Computed values

Compound & Symmetry & Case & Theory & Remark & Result \\
\hline
Co$_2$Al$_5$ & P6$_3$/mmc, No. 194 & - & LAK & - & density of states within about 0.4 eV of the Fermi level 0.250 states/eV per atom \\
CdGe$_2$O$_5$ & P$\bar{1}$, No. 2 & Bi incorporated on the Cd sublattice ($\mathrm{Bi_{Cd}}$), 1 out of 4 & SevenNet-l3i5 (machine-learned potential) & - & substitution energy 0.33 eV \\
MgBi$_2$F$_{12}$ & P$\bar{1}$, No. 2 & O incorporated on the F sublattice ($\mathrm{O_{F}}$) (site 4 of 6), 1 out of 24 & rVV10 & - & net spin moment of the cell 1 μB; largest spin moment on one atom 0.868 μB \\
Y12In3Al & P4/mmm & neutral In vacancy (site 1 of 2), 32-atom cell & mBEEF & - & density of states within about 0.4 eV of the Fermi level 1.354 states/eV per atom \\
NaBTiO4 & I-4 & - & r²SCAN & - & lattice constant a 4.922 Å; lattice constant c 7.281 Å; density 2.743 g/cm³; mean distance to the nearest neighbour 1.649 Å; shortest distance between two atoms 1.473 Å \\
Ca$_2$Mg$_2$Ag$_5$Au$_3$In$_4$ & Cm, No. 8 & - & mBEEF & - & density of states within about 0.4 eV of the Fermi level 0.311 states/eV per atom \\
Au$_4$GaSnSb$_2$ & I4/mmm, No. 139 & (100) face, slab thickness = 8.4 Å & GGA-PBEsol & - & surface energy 0.46 J/m2 \\
MgZn$_6$O$_7$ & R3, No. 146 & neutral vacant Zn site ($\mathrm{Va_{Zn}}$) (site 1 of 2), supercell of 28 atoms & DSH & doubtful & computed widest gap near the Fermi level 1.691 eV \\
Co$_2$Cu$_5$ & Immm, No. 71 & (100) face, slab thickness = 4.9 Å & DFT-LDA & doubtful & density of states within about 0.2 eV of the Fermi level 1.139 states/eV per atom; spin polarisation near the Fermi level -70.29 % \\
Au$_2$CuSn$_4$ & C2/m, No. 12 & - & r²SCAN & - & volume 22.5 Å³/atom \\
Pd$_4$AuIn & C2/m, No. 12 & (100) face, slab thickness = 8.4 Å & vdW-DF-C09 & doubtful: it includes the strain energy of another functional's geometry & surface energy 2.01 J/m2 \\
Pt$_2$Ni$_3$Si$_2$ & C2/m, No. 12 & - & r2SCAN-L & - & volume 12.6 Å³/atom \\